Calculated properties

BiSbTe3, sheet by DFT (LDA) → electron affinity 4.54 eV